Simulation summary

| crystal | space group | system | method | remark | result |
|---|---|---|---|---|---|
| a-InGaZnO4 obtained at a quenching rate of 3 K ps⁻¹ | - | Zn atom (bonded to 4 O; 3.03 Å from the defect) at an O vacancy (charge +2; the missing O was bonded to 1 Ga and 2 Zn; nearest metals Zn at 2.2 Å, Ga at 2.7 Å, Zn at 2.8 Å, Zn at 3.0 Å and Ga at 3.5 Å) | LAK on r2SCAN geometries | such values missed their lab check; a learned potential made the glass; includes a lasting rearrangement of the glass | quadrupole coupling C_Q of ⁶⁷Zn 29.3 MHz |
| single Ga atom adsorbed on Si(111) with a monolayer of F (one atop each top-layer Si atom) | - | - | transition-state theory on PBEsol with r2SCAN+rVV10's prefactor | the same calculation in r2SCAN+rVV10 missed its lab check on barriers; an idealized termination; only a scale, as the barrier is under 3 kT | rate per path of hopping in the easiest direction (250 °C) 8.3e+10 s⁻¹; rate per path of hopping in the easiest direction (400 °C) 1.5e+11 s⁻¹ |
| monoclinic zirconia | P21/c | Sr_Zr-Ti_Zr, charge -2, atom: O with 1 Ti at 1.78 Å, 1 Zr at 2.15 Å and 1 Sr at 2.38 Å, 1.8 Å from the defect | r²SCAN | - | Bader charge of O (ground state) -1.19 e; change in the Bader charge of O (from the perfect crystal) 0.11 e |
| isolated Mg adatom on a 1T-ZrS2 monolayer | - | - | transition-state theory on rev-vdW-DF2 with r2SCAN+rVV10's prefactor | the same calculation in r2SCAN+rVV10 missed its lab check on barriers | rate per path of hopping in the easiest direction (25 °C) 1100 s⁻¹; rate per path of hopping in the easiest direction (100 °C) 97000 s⁻¹; rate per path of hopping in the easiest direction (250 °C) 1.7e+07 s⁻¹; rate per path of hopping in the easiest direction (400 °C) 2.9e+08 s⁻¹ |
| O interstitial near the interface of SiO2 and Si0.5Ge0.5(001) strained to Si | - | 3.7 Å into the amorphous SiO2 from interface 2, bonded to 1 O + 1 Si at charge 0, bonded to 2 Si at charge -2, Fermi level at the VBM of Si0.5Ge0.5, against O2 molecules | r²SCAN | one site in one model; not checked against measurements | formation energy (charge 0) 1.45 eV |
| amorphous Al2O3 with 7.2 F per nm² | - | etch step *AlF + *O + HF(g) + H2O(g) → *AlF-F + *O-H + H2O(g) (HF splitting its H-F bond over AlF and O, with H2O as the proton's relay), at a site with one Al that starts bonded to F at 1.78, O at 1.80, O at 1.88, O at 1.88 and O at 1.88 Å, 1.11 nm² cell | rev-vdW-DF2//r2SCAN+rVV10 | not checked against measurements; a barrierless path may exist; a higher saddle may lie on the way; a lower path may exist; a surface atom is also pulled from its site; one patch of a glass that a learned potential made; one site of one small amorphous model; the saddle covers only a later part of the step; the saddle covers only part of the step; the surface is metastable, as it has a lower form | reverse barrier (from the adsorbed products) 0.03 eV |
| Si2N2O | Cmc21 | Al on Si's site next to P on Si's site, charge +1, spin 1/2, about C1 symmetry, nucleus: Si with 1 O at 1.61 Å and 3 N at 1.70 to 1.77 Å, 1.77 Å from the atom with the most spin | HSE | - | net spin on the atom (in its Voronoi cell) -0.006 electrons; net s spin on the atom (in its PAW sphere) -0.003 electrons; net p spin on the atom (in its PAW sphere) -0.009 electrons; net d spin on the atom (in its PAW sphere) 0.001 electrons |
| a shorted capacitor of polar (Pca21) Hf0.5Zr0.5O2 (001) between Mo(110) electrodes | - | 8 cation planes thick, ordered alloy, bcc Mo strained to fit the film, abrupt single-domain model, polarization counted from cubic fluorite, with Mg in place of all the outermost cations and 1 O removed for each outermost cation at its top interface, polarized toward the top interface, at the interface that the polarization points away from | r2SCAN+rVV10 | not checked against measurements; the film became distorted at an interface | distance from the film's outermost cations to the electrode's first plane 2.81 Å; buckling of the electrode's first plane 0.27 Å; Bader charge of the nearer half of the electrode 3.26 e/nm²; mean Bader charge of the film's outermost O -1.24 e; greatest height of the film's O beyond its outermost cations 1.49 Å |
| indium phosphide | - | O_P-O_P, charge +1, spin 1/2, about Cs symmetry, nucleus: In with 1 O at 2.43 Å and 2 P at 2.62 Å, with the most spin | r2SCAN on HSE06 geometries | this charge is never the stable one; the isotropic part lacks core polarization; in a test radical the isotropic part was over 25% off the all-electron value | isotropic ¹¹⁵In hyperfine coupling a 4282 MHz; axial ¹¹⁵In hyperfine coupling b (A∥ = a + 2b) 81.3 MHz |
| the reaction HCOOH* → HCO* + OH* on Ir(111) precovered with 7.8 CO per nm² | - | 1.03 nm² cell | harmonic transition-state theory on r2SCAN+rVV10//rev-vdW-DF2 | the same calculation in rev-vdW-DF2 missed its lab check on clean surfaces' barriers; the layer rearranges into a higher form than its reference, and a lower one may exist | log10 of the forward rate constant in s⁻¹ (200 °C) 6.1; log10 of the forward rate constant in s⁻¹ (300 °C) 7.2; log10 of the forward rate constant in s⁻¹ (400 °C) 7.9; log10 of the backward rate constant in s⁻¹ (300 °C, per site at unit coverages) 10.2 |
| the aqueous oxidation of the Si-Sb bond of SiH2(OH)-SbH2 (a cluster model of antimony-doped silicon) by H2O2 with HCl | - | 3 further explicit waters, etchant at 1 mol/L, its parts already together, an alternative to the lowest path found, multistep oxidation | r2SCAN-D4/SMD//B3LYP-D4 | this method missed its lab check; rough, as a constrained structure stands in for a saddle | Gibbs energy barrier at 25 °C (largest rise from the reactants or any minimum reached first) 43.5 kJ/mol |
| gas-phase ion-pair formation e⁻ + Co(MeCp)(C4H6) → Co(MeCp)⁻ + 1,3-C4H6⁺ + e⁻ | - | ligand: butadiene | r2SCAN-D4//ωB97X-D3(BJ) | not checked against measurements; the double hybrid and the other functionals disagree | thermochemical threshold energy at 0 K 10.89 eV |
| metal-ferroelectric-metal stack of (001)-oriented P4mm PbZr0.5Ti0.5O3 and Cr(001) electrodes at zero bias | - | 17 cation planes thick, ending in PbO, ordered alloy, bcc Cr strained to fit the film, abrupt single-domain model | LDA on r2SCAN+rVV10 geometries | not checked against measurements; sensitive to spin; a band edge is near the Fermi level in r2SCAN+rVV10, so carriers may spill into the film | out-of-plane electric field in the film (negative if it opposes the polarization) 0.3 MV/cm |
| InAs (F-43m) at a substitutional Sn doping level of 5.6×10²⁰ cm⁻³ (As-site dopant fraction x = 3.12%) | - | without spin-orbit coupling, r2SCAN+rVV10 cell size and shape kept as before doping, periodically spaced neutral dopants | LAK on r2SCAN geometries | the same calculation in HSE06 missed its lab check | theoretical change in the band gap (undoped host with as many holes in jellium) 0.005 eV; rise of the absorption edge (undoped host with as many holes in jellium) 0.357 eV; optical effective mass (undoped host with as many holes in jellium) 0.492 m_e; unscreened plasma energy (undoped host with as many holes in jellium) 1.25 eV |
| RuSi | Pm-3m | Br trapped at a vacancy of Ru, Br next to 8 Si and 4 Ru, including the vacancy's formation, Br taken from Br2 gas, removed Ru referred to the pure element | r2SCAN+rVV10 on rescaled r2SCAN geometries | not checked against measurements | solution energy (without zero-point energy) 7.78 eV; solution energy (with zero-point energy from r2SCAN) 7.80 eV |
| Mo | Im-3m | Sc on Mo's site | r²SCAN | not checked against measurements | solution energy (against bulk Sc) -0.10 eV |